{"formula": "C34H28O2", "sg": "P-1", "xc": "r2SCAN+rVV10", "distance to the next valence band [eV]": 0.11}
{"formula": "rubidium lead yttrium chloride RbPbYCl6", "sg": "P-31c, #163", "xc": "r2SCAN+rVV10", "distance to the next valence band [eV]": 0.00}
{"formula": "copper tin phosphide Cu3SnP7", "sg": "P21/m, #11", "xc": "r2SCAN", "distance to the next valence band [eV]": 0.24}
{"formula": "LiPbInCl6", "sg": "P-31c", "xc": "r2SCAN+rVV10", "distance to the next valence band [eV]": 0.36}
{"formula": "C11H15N5O6", "sg": "P21, #4", "xc": "r2SCAN+rVV10", "distance to the next valence band [eV]": 0.00}
{"formula": "rubidium lead samarium bromide RbPbSmBr6", "sg": "P-31c, #163", "xc": "r2SCAN+rVV10", "distance to the next valence band [eV]": 0.00}
{"formula": "Rb3Ac3HfO8", "sg": "R-3m", "xc": "r2SCAN", "distance to the next valence band [eV]": 0.00}
{"formula": "KOH", "sg": "P21/c, #14", "xc": "r2SCAN", "distance to the next valence band [eV]": 0.18}
{"formula": "cesium gallium chloride Cs4GaCl5", "sg": "I4, #79", "xc": "r2SCAN+rVV10", "distance to the next valence band [eV]": 1.25}
{"formula": "LaRbTeBr2", "sg": "Cmcm, #63", "xc": "r2SCAN+rVV10", "distance to the next valence band [eV]": 0.00}
{"formula": "C12H10N4O2", "sg": "P21/c, #14", "xc": "r2SCAN+rVV10", "distance to the next valence band [eV]": 0.00}
{"formula": "KSbO3", "sg": "R-3", "xc": "r2SCAN", "distance to the next valence band [eV]": 0.00}
{"formula": "rubidium hafnium hydride Rb2HfH6", "sg": "Ama2, #40", "xc": "r2SCAN", "distance to the next valence band [eV]": 0.20}
{"formula": "calcium bismuth sulfide Ca4Bi2S", "sg": "I4/mmm, #139", "xc": "r2SCAN+rVV10", "distance to the next valence band [eV]": 0.15}
{"formula": "K2AuP", "sg": "Cmcm", "xc": "r2SCAN+rVV10", "distance to the next valence band [eV]": 0.58}
{"formula": "Rb4AuBrCl2", "sg": "I4/mmm", "xc": "r2SCAN+rVV10", "distance to the next valence band [eV]": 1.00}